Computed values

- SnSi2N4 (Cc), neutral Sn vacancy, 28-atom cell: HSE06 hybrid DFT (remark: doubtful) computed largest eigenvalue gap in the neighborhood of the Fermi level 1.661 eV
- KGdTe₂(112̄0) surface (R3̄m), 8.9 Å thick: HSE12 electron affinity (EA) 2.77 eV
- gallium selenide, Ga(Se)× center in a sheet, 36-atom host supercell: r2SCAN meta-GGA (remark: doubtful) work function 4.96 eV
- Sc2CrSbO8 (Cmmm): HSE06 hybrid DFT computed largest eigenvalue gap in the neighborhood of the Fermi level 1.583 eV, computed energy of the lowest unoccupied state relative to the highest occupied state 1.583 eV, maximum local spin moment 1.111 Bohr magnetons
- TlMnVBr₆ (P312), Hᵢ× center, 27-atom host supercell: HSE06 hybrid DFT N(E) within ~0.4 eV of E_F 0.052 states/eV per atom, near-E_F spin polarization 100 %, net spin magnetic moment per cell 22 Bohr magnetons, maximum local spin moment 4.639 Bohr magnetons
- Ag8In (I4/mmm): r2SCAN meta-GGA unit cell dimension a 8.752 angstrom, c lattice constant 4.171 angstrom, crystal density 10.16 g/cc, average distance from each atom to its closest neighbor 2.897 angstrom, shortest nearest-neighbor distance 2.880 angstrom
- Ba₄IrS₆ (R3̄c): MN12-L reflectance R at λ = 589 nm 19.86 %, index of refraction n for 589 nm light 2.600, extinction coefficient κ (λ = 589 nm) 0.130, index of refraction n for 193 nm light 1.775, extinction coefficient κ (λ = 193 nm) 1.441
- zinc indium selenide (I4₁/amd): TASK computed largest eigenvalue gap in the neighborhood of the Fermi level 1.501 eV, computed energy of the lowest unoccupied state relative to the highest occupied state 1.501 eV; vs experiment: ZnIn2Se4 (phase not stated): band gap = 1.82 eV (single crystal, photoelectric measurements)
- Mn₂Co₂SiGe(112̄0) surface (P6̄m2), 6.0 Å thick: vdW-DF2 (remark: doubtful: it includes the strain energy of another functional's geometry) surface formation energy 1.15 J m-2
- Ba₃MoO₆ (C2/m), Pb(Ba) center (6-fold site), 1/12 substitution: HSE06 hybrid DFT (remark: doubtful: it includes the strain energy of another functional's geometry) ΔE_sub 3.67 eV
- Mg₅Zn₄Al₄ (P1̄), V(Mg)× center (4-fold site), 26-atom host supercell: optB88-vdW N(E) within ~0.4 eV of E_F 0.377 states/eV per atom
- Zr3GeO8 (I-42m), La substituting for Zr (8-fold site), 1 in 12: HSE06 hybrid DFT (remark: doubtful: the run may have ended in a false, metastable or unconverged electronic or spin state) computed largest eigenvalue gap in the neighborhood of the Fermi level 5.638 eV, computed energy of the lowest unoccupied state relative to the highest occupied state 0.000 eV
- Zr2N2O (I4/mmm): r2SCAN+rVV10 formation energy -2.37 eV atom⁻¹
- Cu₂PS₄ (I4̄2m): MACE-MPA-0 (machine-learned potential) elastic constant C44 28.48 GPa, Poisson's ratio ν_H in the Hill approximation 0.292, v_L (polycrystal) 4.227 km s⁻¹, isotropic aggregate V_S 2.289 km s⁻¹, Debye temperature Θ_D from the average sound velocity 282.2 K
- Sc₃Zn₂Ga (P3̄m1): HSE12s computed VBM–CBM gap 0.00 eV
- Ti₂FeCoSb₂(112̄0) surface (R3m), 8.2 Å thick: DFT (PBEsol) average distance from each atom to its closest neighbor 2.383 angstrom, z_max − z_min of the slab's atomic positions 6.475 angstrom, shortest nearest-neighbor distance 2.277 angstrom
- 4Hb-tantalum disulfide: HISS N(E) within ~0.4 eV of E_F 0.422 states/eV per atom
- Ti4InBiN2 (P-6m2), (11-20) surface, 4.8 Å film: r2SCAN meta-GGA N(E) within ~0.2 eV of E_F 0.605 states/eV per atom
- LaPd₂Ga₂(100) surface (P4/nmm), 6.6 Å thick: DFT (PBEsol) computed VBM–CBM gap 0.00 eV
- GaAl2BN4 (I-4), Zn substituting for Ga, 1 in 5: r2SCAN+rVV10 computed largest eigenvalue gap in the neighborhood of the Fermi level 3.522 eV, computed energy of the lowest unoccupied state relative to the highest occupied state 0.000 eV
- Rh₃Si(101) surface (I4/mcm), 4.3 Å thick: rev-vdW-DF2 (remark: doubtful: it includes the strain energy of another functional's geometry) surface formation energy 2.28 J m-2
- Ta₃Mo₅ (Im3̄m): HSE12+SOC N(E) within ~0.4 eV of E_F 0.404 states/eV per atom
- K2Li2HfSe4 (C2/m): r2SCAN meta-GGA (remark: doubtful) CBM effective mass 0.48 mₑ
- B2 VRu(110) surface, 10.5 Å thick: HSE12s N(E) within ~0.2 eV of E_F 0.825 states/eV per atom
- CaFePN(100) surface (P4/nmm), 3.6 Å thick: PBEsol+DMFT largest screened d-shell local moment in the paramagnetic phase 1.540 Bohr magnetons, largest instantaneous d-shell magnetic moment 2.145 Bohr magnetons, m*/m_band 4.020
- Ca₃STe₂(101̄0) surface (P6₃/mmc), 11.0 Å thick: r2SCAN meta-GGA (remark: doubtful: the cells may differ in a second way, such as a distortion that only some of them made, so their differences needn't come from the stated change) surface formation energy 1.00 J m-2
- BaB₂VO₆ (R3̄): WC maximum local spin moment 0.962 Bohr magnetons
- Pb2SnSe2Te (P3m1), Sb substituting for Sn, 1 in 4: TM (remark: doubtful: it includes the strain energy of another functional's geometry) ΔE_sub 1.06 eV
- Pt₄In(100) surface (I4/m), 6.3 Å thick: DFT (PBEsol) work function 5.09 eV
- CoAgSb₂ (P3̄m1): r2SCAN+rVV10 cell volume per atom 19.8 Å3/atom
- TaSi2 (P3212), Lu substituting for Ta, 1 in 9: mBEEF N(E) within ~0.4 eV of E_F 0.259 states/eV per atom
- VMnRuCo (F-43m), (110) surface, 4.1 Å film: r2SCAN+rVV10 (remark: doubtful) work function 4.48 eV